First-principles data

When the reaction SiCl4(g) → SiCl3* + Cl* (dissociative adsorption) at two neighbouring atoms of a step's edge (bare C and bare C) on otherwise H-covered 4H-SiC(0001) with bilayer steps (2.62 nm² cell) is calculated with RPBE//r2SCAN+rVV10 (remark: not checked against measurements), the energy of adsorption before reaction, with negative values for bound states is 0.22 eV and the ΔE_rxn from the separated reactants to the product is 0.23 eV.
We ran r2SCAN+rVV10 on the etch step (*Ge)(*GeH)(*Si)Si(OH) + HF(g) → (*GeH)(*Si)SiF(OH) + *GeH (HF breaking the Si-Ge back bond) on Si₀.₅Ge₀.₅(100) with each Si–Ge dimer capped by OH at Si and H at Ge, alternating sides along the row (reacting Si initially bonded to O (1.66 Å), Si (2.36 Å), Ge (2.39 Å) and Ge (2.47 Å), breaking the 2.39 Å bond, cell area 1.22 nm²) (remark: not checked against measurements; one random arrangement of the alloy) and found that its energy change on adsorption of the intact reactant (negative if bound) is -0.72 eV and its reaction energy ΔEr (product relative to isolated reactants) is -0.79 eV.
When the etch step (*O)3SiH + HCl(g) → (*O)3SiCl + H2(g) (HCl replacing H) on (101)-oriented α-cristobalite SiO₂ with 4.9 single surface silanol groups per square nanometer (lateral cell size: 1.63 nm²) is calculated with HSE06-D3(BJ)//r2SCAN+rVV10 with a CCSD(T) cluster correction (remark: not checked against measurements), the energy change on adsorption of the intact reactant (negative if bound) is -0.48 eV, the reaction energy from separated reactants to separated products is -0.90 eV, the adsorbed product complex energy with respect to the isolated reactants is -0.97 eV and the desorption energy E_des of the volatile product is 0.08 eV.
When the reaction SiH2Cl2(g) → SiH2Cl* + Cl* (dissociative adsorption) at neighbouring atoms of two dimers in one row (bare Si and bare Si) on otherwise hydrogen-terminated Si(001) 2x1 surface (2.36 nm² simulation cell) is calculated with r2SCAN+rVV10 (remark: not checked against measurements), the energy of adsorption before reaction, with negative values for bound states is -0.37 eV and the ΔE_rxn from the separated reactants to the product is -2.52 eV.